Computed values

SevenNet-l3i5 (machine-learned potential) run on orthorhombic Ta₂S₅ (tantalum sulfide) [Cmmm, no. 65] finished: E_f = -0.68 eV per atom
PET-MAD-S 1.6 (machine-learned potential) run on Ca4HgPb2 [R-3m] finished: E_f = -0.68 eV per atom
LDA run on anatase-type tin dioxide [I4₁/amd, no. 141] (remark: doubtful: it includes the strain energy of another functional's geometry) finished: E_f = -1.92 eV per atom [measured: SnO2 (tetragonal, P42/mnm): formation enthalpy -577.63 kJ/mol (298 K)]
SCAN run on monoclinic GaAl₃BN₅ [Cm, no. 8] (remark: doubtful: it includes the strain energy of another functional's geometry) finished: E_f = -1.25 eV per atom
r2SCAN run on tetragonal ordered Si₀.₅Ge₀.₅ [I4̄m2, no. 119] finished: E_f = 0.45 eV per atom
PBEsol run on cubic LiZrCoSi (lithium zirconium cobalt silicide) [P4̄3m, no. 215] finished: E_f = -0.45 eV per atom
optB86b-vdW run on orthorhombic Au₅SnAs₂ (gold tin arsenide) [Immm, no. 71] (remark: doubtful: it includes the strain energy of another functional's geometry) finished: E_f = 0.10 eV per atom
PBEsol+D3(BJ) run on hexagonal BaHOI [P6₃mc, no. 186] (remark: doubtful: it includes the strain energy of another functional's geometry) finished: E_f = -2.05 eV per atom
PBEsol run on monoclinic CuCdGaS₃ (copper cadmium gallium sulfide) [Cm, no. 8], ordering with P1 symmetry, 57% of pairs unlike finished: E_f = -0.59 eV per atom
r2SCAN run on rhombohedral Ta₂Nb₂SiC₂ [R3m, no. 160], ordering with R3m symmetry, 14% of pairs unlike finished: E_f = -0.49 eV per atom
SevenNet-0 (machine-learned potential) run on tetragonal Cu₄Ag₅ intermetallic [I4/mmm, no. 139] finished: E_f = 0.09 eV per atom
HSE06+D3(BJ) run on C18H4Cl4N4S4 [P-1] (remark: doubtful: it includes the strain energy of another functional's geometry) finished: E_f = 0.07 eV per atom
r2SCAN run on rhombohedral NaUN₄ (sodium uranium nitride) [R3̄m, no. 166] finished: E_f = 0.46 eV per atom
r2SCAN+D3(BJ) run on monoclinic ordered GaSe₀.₇₅S₀.₂₅ [Cm, no. 8], ordering with Cm symmetry, 44% of pairs unlike finished: E_f = -0.72 eV per atom
PET-MAD-S 1.6 (machine-learned potential) run on orthorhombic TaW₇ intermetallic [Immm, no. 71] finished: E_f = -0.04 eV per atom
r2SCAN run on monoclinic Sb₂STe₂ [Cm, no. 8] (remark: doubtful: it includes the strain energy of another functional's geometry) finished: E_f = -0.12 eV per atom